DFT results

CGe5Si6 in #156; GGA-PBE; cell parameter a 3.835 Å; lattice parameter c 18.82 Å
In3GaTe4 in P-1, (010) surface, 20.9 Å film; rev-vdW-DF2 (remark: doubtful: it includes the strain energy of another functional's geometry); surface formation energy 0.36 J m⁻²